First-principles data

rev-vdW-DF2 predicts that Al3Ga5Te3Se5 [P3m1] (sheared by +2.4% between the [11-20] and [1-100] axes) has a computed smallest direct gap of 0.327 eV. HSE06 hybrid DFT gives WCuRbO4 [I-4] (-1.5% biaxial strain parallel to (001)) a computed smallest direct gap of 3.587 eV, an energy relative to the unstrained cell of 1.507 meV/atom and a mean in-plane stress, positive in tension of -0.689 GPa. rVV10 gives C2Cl4N3P [Cmcm] (+1.5% (010) biaxial strain, out-of-plane dimension fixed) a computed smallest direct gap of 3.520 eV. vdW-DF3-opt2 gives PbHfS3 [R3c] (-2.4% biaxial strain in the (0001) plane) a computed smallest direct gap of 1.218 eV. PBE0@PBE predicts that TaLaO4 [P-4m2] has a computed smallest direct gap of 5.196 eV. HSE06+D3(BJ) predicts that C10H12O8 [P-1] (pressurized to 4.5 GPa) has a computed smallest direct gap of 4.525 eV. HSE12 gives Zn2CdSTe2 [C222] (+2% (001) biaxial strain, out-of-plane dimension fixed) a computed smallest direct gap of 1.025 eV. HSE06+D3 gives As2S2Se [R3m] (+1% (0001) biaxial strain, out-of-plane dimension fixed) a computed smallest direct gap of 1.236 eV, a hole mass (harmonic mean over directions) of 0.509 m_e, an energy relative to the unstrained cell of 2.057 meV/atom and a mean in-plane stress, positive in tension of 1.587 GPa. HSE06 hybrid DFT predicts that a two-dimensional crystal of Bi2O2ClBr (both in-plane lattice constants changed by +1%) has a computed smallest direct gap of 3.978 eV. HSE06 hybrid DFT gives HgZn4SeTe4 [P1] (+0.8% biaxial strain parallel to (001)) a computed smallest direct gap of 1.521 eV, an energy relative to the unstrained cell of 0.750 meV/atom and a mean in-plane stress, positive in tension of 0.617 GPa. HSE06+D3 gives Sb2STe2 [P2/m] a computed smallest direct gap of 0.635 eV and a median energy of the optical transitions of 2.305 eV. rev-vdW-DF2 gives CaClI [C2/m] a computed smallest direct gap of 3.986 eV.